First-principles data

| Compound | Space group | Theory | Remark | Result |
|---|---|---|---|---|
| PbSrSe2 | P4/mmm, no. 123 | DFT-PBEsol | without LO-TO splitting | ω_max(Γ) 156 cm^-1 |
| Ti5AgAl4 | P4/mmm | DFT-HSE06 | doubtful: it includes the strain energy of another functional's geometry | ΔEf -0.3 eV per atom |